Simulation summary

According to PBEsol+DMFT, a substitutional arsenic impurity at the germanium site (AsGe) in tetragonal FeAlGe in I4mm (1 in every 9 substituted) has a largest lasting magnetic moment of any d shell in the paramagnetic regime of 0.825 μB and an instantaneous d-shell moment (maximum over sites) of 1.802 μB. At the PBEsol+DMFT level, the (100) surface of SrRhBi in P21/m (10.9 Å film) shows a largest lasting magnetic moment of any d shell in the paramagnetic regime of 0.050 μB, an instantaneous d-shell moment (maximum over sites) of 1.097 μB and a quasi-particle mass in units of the bare band mass of 1.089. According to PBEsol+DMFT, substitutional titanium (TiAu) in cubic Au in Im-3m (1 in every 32 substituted) has a largest lasting magnetic moment of any d shell in the paramagnetic regime of 0.323 μB and an instantaneous d-shell moment (maximum over sites) of 1.668 μB. At the PBEsol+DMFT level, rhombohedral Fe6ZrGe4(0001) in R-3m (13.1-Å-thick slab) (remark: not the ground state) shows a largest lasting magnetic moment of any d shell in the paramagnetic regime of 1.996 μB, an instantaneous d-shell moment (maximum over sites) of 2.460 μB and a quasi-particle mass in units of the bare band mass of 4.150.